Simulation summary

| Compound | Case | Functional | r_rms (ionized orbital, vertical ionization) [Å] |
|---|---|---|---|
| gaseous In(OiPr)2 | name: diisopropoxoindium | ωB97M-V//ωB97X-D3(BJ) | 2.1 |
| gaseous GaMe(NEt2) | name: (diethylamido)(methyl)gallium | ωB97M-V//ωB97X-D3(BJ) | 1.9 |
| gaseous Zr(SiCl3)Cl3 | name: trichloro(trichlorosilyl)zirconium | ωB97M-V//ωB97X-D3(BJ) | 2.1 |
| gaseous GaMe(CF3) | name: methyl(trifluoromethyl)gallium | ωB97M-V//ωB97X-D3(BJ) | 1.8 |
| gaseous Al(SiMe3)Cl | name: chloro(trimethylsilyl)aluminium | ωB97M-V//ωB97X-D3(BJ) | 2.1 |